DFT (LDA) gives ordered InSe₀.₆₂₅S₀.₃₇₅ in No. 8 a hole mass (harmonic mean over directions) of 0.144 m_e.
rVV10 gives ZnSn₂CdO₄ in No. 99 a hole mass (harmonic mean over directions) of 0.711 m_e.
DFT-PBE predicts that Al₂LuLaO₆ in No. 164 has a hole mass (harmonic mean over directions) of 1.786 m_e.
DFT-PBEsol predicts that Tl6SiGeF14 in Cmmm (remark: doubtful) has a hole mass (harmonic mean over directions) of 1.173 m_e.